Computed values

HSE06 on r²SCAN geometries run on amorphous mixed oxide of indium, gallium and zinc in the atomic proportions 5:1:3, In atom (bonded to 5 O; 3.87 Å from the defect) at an O vacancy holding two H (charge 0; as two H on metals; the missing O was bonded to 2 In and 1 Zn; nearest metals In at 2.1 Å, In at 2.1 Å, Zn at 2.2 Å, In at 3.2 Å and Zn at 3.2 Å) (remark: such values missed their lab check, which had only other elements; a learned potential made the glass) finished: C_Q (e²qQ/h) of ¹¹⁵In = 188 MHz
r²SCAN+rVV10 run on Ru(0001) clean surface, reaction Pt(MeCp)Me3 → Pt(MeCp)Me2* + Me* (dissociative adsorption), 1.01 nm² cell (remark: this method missed its lab check on barriers; a barrierless path may exist; a lower path may exist; the path was followed in a higher electronic state) finished: energy barrier measured from the adsorbed state = 0.36 eV, energy of the transition state above the separated reactants = -0.87 eV, reverse activation energy = 0.33 eV, max(E_j − E_i) over all states i and later states j of the reaction path = 0.36 eV
r²SCAN ΔSCF on r²SCAN+rVV10 geometries run on non-crystalline InGaZnO4 carrying 6.9 OH per nm² of surface, surface O atom (bonded to Zn and Ga, and to Si of the adsorbate; 0.5 Å below the adsorbate-free surface's top heavy atom) beside intact adsorbed Si(OEt)4, coverage 0.86 per nm² (remark: its lab check passed, but had no case like this; one small patch, and a learned potential made the glass; the surface is metastable, as it has a lower form; partly dissociated, with a bond stretched by over 18%; a bond of the surface opens) finished: O 1s XPS binding energy referred to the vacuum level of the surface before adsorption and calibrated to a single measured peak = 535.68 eV, O 1s relative binding energy (substrate line set to zero) = 1.13 eV, O 1s initial-state shift vs. the substrate line = 0.29 eV, final-state contribution to the O 1s core-level shift relative to the substrate peak = 0.84 eV
HISS run on N on O's site in amorphous In-Ga-Zn oxide (In:Ga:Zn = 2:3:1), at an O site originally bonded to Ga at 1.85 Å, Ga at 2.02 Å, In at 2.09 Å (remark: a learned potential made the glass; not checked against measurements, and a related check on crystals missed; a single hole may be bound too weakly; one site in one model; includes a lasting rearrangement of the glass) finished: E_c − ε(0/1-) = 0.99 eV, ε(0/1-) − E_v = 2.64 eV
PBEsol on HSE06 geometries run on 4H-carborundum, interstitial iron atom, 4H polytype, charge -1, spin 1/2, about C1 symmetry, nucleus: Si with 4 C at 1.88 to 2.03 Å and 1 Fe at 2.19 Å, 2.19 Å from the atom with the most spin (remark: the isotropic part lacks core polarization) finished: Fermi-contact hyperfine coupling a for silicon-29 = 7.14 MHz, b(²⁹Si) (A∥ = a + 2b) = -3.80 MHz
PBEsol ΔSCF on r²SCAN+rVV10 geometries run on Ir(111)-(2×2) with 0.25 ML of O in fcc sites, C atom (in C5MoO5; bonded to O and Mo; C-O 1.14 Å, C-Mo 2.00 Å; one of 2 alike) of reacted Mo(CO)6 (split into C5MoO5 (on Ir and O) and CO (on Ir)), coverage 0.98 per nm² (remark: not checked against measurements; other products may be lower) finished: C 1s core-level shift (work function of the adsorbate-free surface added) with respect to C bound to O and Mo in gaseous molybdenum hexacarbonyl = -1.92 eV
r²SCAN-D4/SMD//B3LYP-D4 with no outer waters and a literature proton hydration energy run on loss of H⁺ from the neutral complex [RuO(OH)4] to give [RuO3(OH)(H2O)]⁻ in water (remark: the same calculation in ωB97M-V/SMD missed its lab check; the method's mean absolute error on like measurements is 4.0 log units) finished: pK_a at 25 °C = 7.8
transition-state theory on ωB97M-V//r²SCAN+rVV10 run on a-Si3N4 surface bearing 4.3 NH2 groups and 4.3 NH groups per nm², (diisopropylamino)silane adsorbed, 1.16 nm² cell (remark: not checked against measurements; one patch of a glass that a learned potential made; the slab has a lower form) finished: activation energy for molecular desorption from the Arrhenius equation at 250 °C = 0.67 eV, log10 k_des (k_des in s⁻¹) for desorption of the intact molecule at 150 °C = 9.8, log10 k_des (k_des in s⁻¹) for desorption of the intact molecule at 250 °C = 11.3, log10 k_des (k_des in s⁻¹) for desorption of the intact molecule at 350 °C = 12.3, log10 k_des (k_des in s⁻¹) for desorption of the intact molecule at 450 °C = 13.1
CCSD(T)//ωB97X-D3(BJ) run on gas-phase dissociative electron attachment e⁻ + Si(nPr)Cl3 → Si(nPr)Cl2 + Cl⁻ (remark: not checked against measurements) finished: E_th (thermochemical, 0 K) = 1.28 eV
HSE06 run on Te interstitial inside the layer of free-standing monolayer 2H-MoTe2 (remark: such values missed their lab check) finished: ε(2+/1+) − E_v = -0.17 eV, E_c − ε(2+/1+) = 1.74 eV, (+2/+1) transition level referenced to vacuum = -5.38 eV
rev-vdW-DF2 run on surface reaction BF3_ads → BF2_ads + F_ads on single-crystal Mo(111) (remark: this method missed its lab check) finished: forward activation barrier from the adsorbed reactant = 0.33 eV, E_TS − E(gas-phase reactant) = -0.84 eV
CCSD(T)//ωB97X-D3(BJ) run on the gas-phase dissociative electron attachment e⁻ + MoO2F → MoO2 + F⁻ (remark: not checked against measurements; some of this molecule's thresholds have a large triples correction) finished: E_th (thermochemical, 0 K) = 2.57 eV